Calculated properties

Compound  Space group  Functional  Result  experiment
MnRhCuZn  I$\bar{4}$m2  r2SCAN  volume 13.2 Å³ per atom  -
V$_{4}$ReRu  P4/mmm  r2SCAN  states at the Fermi level 0.55 per eV per atom  -
Sc$_{4}$Cu$_{2}$AgAl  R$\bar{3}$m  r2SCAN  interband ε2 (3 eV) 9.3; interband ε2 (5 eV) 9.5  -
C$_{6}$H$_{8}$O$_{5}$  P2/c  r2SCAN+rVV10  mean Bader charge (C) 0.36 e; mean Bader charge (H) 0.50 e; mean Bader charge (O) -1.23 e  -
CsUBS$_{4}$  P2$_{1}$/m  r2SCAN  quadrupole coupling size (B) 0.228 MHz; highest NQR line (B) 0.114 MHz  -
SiO$_{2}$  P$\bar{1}$  r2SCAN  formation energy -3.01 eV per atom  SiO2 (cristobalite): formation enthalpy -909.5 kJ/mol, or -3.142 eV/atom (298 K)
monoclinic Nb$_{12}$WO$_{33}$  -  r2SCAN  gap slope with pressure 10.8 meV/GPa; computed gap slope with log volume -1.83 eV; computed least direct gap slope with log volume -1.75 eV; hydrostatic bulk modulus 170 GPa  -
TiCoRhSn  F$\bar{4}$3m  r2SCAN  states at the Fermi level per eV per atom of its element (Ti 3d) 0.39; states at the Fermi level per eV per atom of its element (Co 3d) 0.083; states at the Fermi level per eV per atom of its element (Rh 4d) 0.12; states at the Fermi level per eV per atom of its element (Sn 5s) 0.003; states at the Fermi level per eV per atom of its element (Sn 5p) 0.058  -
C$_{24}$H$_{20}$O$_{4}$PRe  I$\bar{4}$  r2SCAN+rVV10  formation energy -0.17 eV per atom  -
SrCuBi2  I4/mmm  r2SCAN+rVV10  field gradient Vzz (Sr) -0.09 ×10²¹ V/m²; field gradient's asymmetry (Sr) 0.00; quadrupole coupling size (Sr) 0.659 MHz; highest NQR line (Sr) 0.110 MHz; field gradient Vzz (Cu) -0.07 ×10²¹ V/m²; field gradient's asymmetry (Cu) 0.00  -
MgCd(AsO4)F  C2/c  r2SCAN  electron effective mass 0.37 electron masses  -
Cs$_{2}$SrCu$_{2}$Cl$_{6}$  C2/m  r2SCAN+rVV10  electrons per atom (filled shells, Cs 5p) 6.0; band centre from the valence band top (filled shells, Cs 5p) -8.19 eV; electrons per atom (filled shells, Cu 3d) 9.8; band centre from the valence band top (filled shells, Cu 3d) -0.78 eV; electrons per atom (filled shells, Cl 3p) 5.7; band centre from the valence band top (filled shells, Cl 3p) -3.58 eV  -
Sr2Pt  P-62m  r2SCAN  electrons per atom (filled shells, Pt 5d) 9.6; band centre from the Fermi level (filled shells, Pt 5d) -2.81 eV  -
SmPd2Ge  Pnma  r2SCAN  mean Bader charge (Sm) 1.62 e; mean Bader charge (Pd) -0.72 e; mean Bader charge (Ge) -0.17 e  -
Fe4Rh2GaSi  P-4m2  r2SCAN  unscreened plasma energy of free electrons 4.76 eV; lowest plasmon 19.00 eV; plasmonic quality −ε1/ε2 at 633 nm 0.23; sunlight absorbed by an opaque piece 42 %; daylight through a 10 nm film 23 %; width of hyperbolic range 0.00 eV  -
CaMgBr$_{4}$  C2/m  r2SCAN+rVV10  electron mass (along b) 0.33 m_e; electron mass (at 11° from c) 0.36 m_e; electron mass (at 11° from the normal to the bc plane) 0.60 m_e  -
C$_{20}$H$_{26}$O$_{16}$Zn$_{2}$  P$\bar{1}$  r2SCAN+rVV10  elastic constant (C45) 3.9 GPa; elastic constant (C46) 8.2 GPa; elastic constant (C56) 1.5 GPa  -
LiPbCeBr6  P-31c  r2SCAN+U  mean Bader basin volume (Li) 4.0 Å³; mean Bader basin volume (Pb) 25.9 Å³; mean Bader basin volume (Ce) 21.1 Å³; mean Bader basin volume (Br) 40.7 Å³  -
CsCaUI6  P-31c  r2SCAN+U  band centre from the valence band top (filled shells, I 5p) -2.37 eV  -
KSr2AtO6  R-3  r2SCAN + SOC  valence spin splitting 0.00 meV; valence spin splitting coefficient α 0.00 eV Å; conduction spin splitting 0.00 meV; conduction spin splitting coefficient α 0.00 eV Å  -
K$_{2}$BaZn$_{3}$F$_{12}$  R$\bar{3}$m  r2SCAN  electrons per atom (filled shells, F 2p) 5.7; band centre from the Fermi level (filled shells, F 2p) -2.15 eV  -
NiAgZn$_{2}$  P4/mmm  r2SCAN  magnetic moment 0.06 μB per atom  -
TbCd$_{2}$  P6/mmm  r2SCAN  formation energy -0.39 eV per atom  -
CsCuBe2F8  R-3  r2SCAN  electron density of states mass 28 m_e; effective density of conduction states at 300 K 3.7e+21 per cm³; distance to the next conduction band of its spin 0.00 eV; hole mass 6.1 m_e; hole density of states mass 10 m_e; effective density of valence states at 300 K 7.9e+20 per cm³  -
MgPd3  I4/mmm  r2SCAN  elastic constant (C11) 178 GPa; elastic constant (C12) 119 GPa; elastic constant (C13) 130 GPa; elastic constant (C33) 173 GPa; elastic constant (C44) 74.8 GPa; elastic constant (C66) 66.8 GPa  -
Tl$_{2}$AgNpCl$_{8}$  P2/m  r2SCAN+U  largest spin moment within a sphere 2.87 μB  -
TiNb4Mo3  Pmmm  r2SCAN  bulk modulus 200 GPa  -
HfPo  P63/mmc  r2SCAN  mean Bader basin volume (Hf) 18.4 Å³; mean Bader basin volume (Po) 32.4 Å³  -
Ca$_{4}$ZnFe$_{3}$Si$_{8}$O$_{24}$  P2  r2SCAN+U  effective density of valence states at 300 K 4.6e+20 per cm³; distance to the next valence band of its spin 0.14 eV; distance to the valence top of the other spin 0.11 eV  -
IrPdGe$_{2}$  Pmn2$_{1}$  r2SCAN  nearest neighbours (Pd–Ge) 2.44 Å; nearest neighbours (Ir–Ge) 2.49 Å  -
PdAuIn4  P4/mmm  r2SCAN  states at the Fermi level per eV per atom of its element (Pd 4d) 0.13; states at the Fermi level per eV per atom of its element (Au 5d) 0.064; states at the Fermi level per eV per atom of its element (In 5s) 0.069; states at the Fermi level per eV per atom of its element (In 5p) 0.31  -
Ba$_{2}$PtAuAl$_{4}$  Amm2  r2SCAN  plasma frequency 3.76 eV; rms Fermi velocity 5.14 ×10⁵ m/s; resistivity times mean free path 19.5 ×10⁻¹⁶ Ω m²; lowest plasma frequency 2.68 eV; highest plasma frequency 4.52 eV; resistivity times mean free path along best axis 14.3 ×10⁻¹⁶ Ω m²  -